crystal  theory  remark  thermochemical threshold energy at 0 K [eV]
dissociative electron ionisation of an isolated YCl2Br molecule into YClBr⁺, atomic chlorine and 2 outgoing electrons  r2SCAN-D4//ωB97X-D3(BJ)  not checked against measurements  11.82
gas-phase dissociative electron attachment e⁻ + SiMe2(iPr) → SiMe(iPr)⁻ + CH3  PBE0-D3(BJ)//ωB97X-D3(BJ)  not checked against measurements  2.16
gas-phase dissociative electron attachment e⁻ + ZnCl2(NMe3) → ZnCl(NMe3) + Cl⁻  r2SCAN-D4//ωB97X-D3(BJ)  not checked against measurements  1.06
gas-phase dissociative electron attachment e⁻ + Ta(vinyl)Cl4 → TaCl4 + C2H3⁻  r2SCAN-D4//ωB97X-D3(BJ)  not checked against measurements  2.18
gas-phase DEA reaction CrOF2 + e⁻ → CrOF⁻ + F  r2SCAN-D4//ωB97X-D3(BJ)  not checked against measurements  3.66
gas-phase ion-pair formation e⁻ + SbCl2(SMe) → SbCl2⁺ + SMe⁻ + e⁻  PBE0-D3(BJ)//ωB97X-D3(BJ)  not checked against measurements  9.15
gas-phase dissociative electron attachment e⁻ + Si(nPr)Cl3 → SiCl3⁻ + nPr  B2GP-PLYP-D3(BJ)//ωB97X-D3(BJ)  not checked against measurements  0.99
the gas-phase dissociative ionization e⁻ + In(OH)2 → In(OH)⁺ + OH + 2 e⁻  ωB97M-V//ωB97X-D3(BJ)  not checked against measurements  10.82